Calculated properties

## NiTa₃S₆ [P6₃22, No. 182], Mn_Ni, substitution level 1/4
vdW-DF2 results
density of states within about 0.4 eV of the Fermi level: 0.467 states/eV per atom
spin polarisation near the Fermi level: 2.10 %

## Rh₆BaGe₄ [P-6m2, No. 187], neutral Bᵢ, calculated in a cell of 33 atoms
DFT-r2SCAN results
density of states within about 0.4 eV of the Fermi level: 0.363 states/eV per atom